{"compound": "Nb5O8F7", "space_group": "C2/m", "method": "r²SCAN+rVV10", "remark": "the magnetic order is undecided", "magnetic moment per atom [Bohr magnetons per atom]": 0.0}
{"compound": "B2CN2", "space_group": "Pmn2_1", "method": "HSE06", "magnetic moment per atom [Bohr magnetons per atom]": 0.0}
{"compound": "Hf2Ti2Al3", "space_group": "P6/mmm", "method": "r²SCAN", "magnetic moment per atom [Bohr magnetons per atom]": 0.0}
{"compound": "Sc4Mo5C9", "space_group": "C2/m", "method": "r²SCAN", "magnetic moment per atom [Bohr magnetons per atom]": 0.0}